Compound	Space group	Case	Theory	Result
Bi2Te3 (bismuth telluride)	R-3m	Nb dopant on a Bi site	the study of a defect in HSE06 (with r2SCAN+rVV10's lattice and size correction)	donor level below the CBM (HSE06) 0.40 eV; EA − E_VBM of the defect (HSE06) 0.82 eV; HSE06 ionization energy of the deepest defect level, measured from the nearer band edge 0.40 eV
Sc6SbS5	C2/m	-	r2SCAN meta-GGA	particle elongation (Gibbs–Wulff construction) 1; equilibrium morphology flatness 1.006; fraction of the Wulff shape covered by the predominant {hkl} family 67 %; Wulff-averaged surface energy 0.53 J/m²; E_form (5 nm NP) -1.799 eV per atom; sphericity Ψ of the equilibrium particle shape 0.81
Ti3GaO	Cmcm	-	r2SCAN meta-GGA	ρ 5.67 g/cm3; decomposition energy ΔEd (compound minus competing phases) -21 meV atom⁻¹; E_coh per atom 5.40 eV per atom; N(EF) 0.65 per eV per atom
MgHf2	I4/mmm	-	r2SCAN meta-GGA	cell volume per atom 22.7 Å³/atom
Sc4Mg3	I4/mmm	-	r2SCAN+rVV10	cell volume per atom 23.4 Å³/atom
ZnAlPS	Pca21	-	r2SCAN meta-GGA	ΔEf -0.87 eV per atom
Al16Si8Se7S	I-4	-	r2SCANh	magnetic moment 0.00 μ_B/atom
Li3CoFe2O6	C2/m	-	HSE06 hybrid DFT	calculated minimum direct band gap 3.35 eV